Simulation summary

LDA gives Ba<sub>2</sub>HgO<sub>2</sub>Br<sub>2</sub> (C2/m) (remark: doubtful) a hole mass (harmonic mean over directions) of 2.862 m_e.

r²SCAN gives CdPb<sub>4</sub>SSe<sub>4</sub> (I-4m2) a hole mass (harmonic mean over directions) of 0.675 m_e.

TASK gives Na<sub>2</sub>PbSnCl<sub>6</sub> (R3) a hole mass (harmonic mean over directions) of 1.329 m_e.

LDA predicts that BaIn2S2Se2 (Cccm) has a hole mass (harmonic mean over directions) of 0.625 m_e.

PBEsol predicts that K2InBr5 (C2) (remark: doubtful) has a hole mass (harmonic mean over directions) of 2.864 m_e.

AM05 predicts that PbYAgS<sub>2</sub>Se (Cmcm) (remark: doubtful) has a hole mass (harmonic mean over directions) of 1.087 m_e.

MGGAC predicts that KSc2NbO6 (C2/m) (remark: doubtful) has a hole mass (harmonic mean over directions) of 2.241 m_e.

r²SCAN predicts that Cs<sub>2</sub>SrPb<sub>2</sub>Se<sub>4</sub> (C2/m) has a hole mass (harmonic mean over directions) of 1.058 m_e.

PBEsol predicts that RbAsCl3F (P1) (remark: doubtful) has a hole mass (harmonic mean over directions) of 2.914 m_e.

MS1 gives SrGeS<sub>2</sub> (Pm) a hole mass (harmonic mean over directions) of 0.658 m_e.

PBEsol gives Be<sub>3</sub>HgZn<sub>2</sub>Te<sub>6</sub> (P3m1) a hole mass (harmonic mean over directions) of 0.346 m_e, a shear modulus (Hill average) of 26.71 GPa, a Young's modulus (Hill average) of 68.41 GPa, an elastic constant C11 of 85.55 GPa and an elastic constant C12 of 33.98 GPa.

WC gives TlGeSbCl6 (P312) a hole mass (harmonic mean over directions) of 0.626 m_e.